Computed values

1. MgO (Fm-3m), vacancy–Ga defect pair (V_Mg–Ga_Mg), charge +1, spin 1, about C2v symmetry, nucleus: Mg with 6 O at 2.06 to 2.14 Å, 2.14 Å from the atom with the most spin, mean of 4 alike: HSE06 magnesium-25 quadrupole coupling constant eQV_zz/h 2.49 MHz, electric field gradient asymmetry parameter 0.70, atomic spin population (Voronoi partitioning) -0.005 electrons, local s-channel spin population (PAW-sphere projection) -0.001 electrons, p-orbital spin population in the atom's PAW sphere -0.001 electrons, atomic d spin population ρ_d (PAW sphere) -0.001 electrons